DFT results

* cubic Sc$_{12}$Co$_{6}$Si [Im-3]: r2SCAN meta-GGA NN Co–Co separation 2.13 Å, shortest Sc–Co bond length 2.46 Å, shortest Sc–Si bond length 3.14 Å
* NbFePd₁₄ [P4/mmm, tetragonal]: r2SCAN meta-GGA shortest Fe–Pd bond length 2.71 Å, NN Pd–Pd separation 2.71 Å, shortest Nb–Pd bond length 2.72 Å
* MgAg6Zn5 [Cmmm]: r2SCAN meta-GGA shortest Ag–Zn bond length 2.68 Å, shortest Mg–Ag bond length 2.77 Å
* orthorhombic U$_{3}$O$_{6}$S$_{2}$ [Amm2]: r²SCAN+U shortest U–O bond length 2.06 Å, shortest U–S bond length 2.68 Å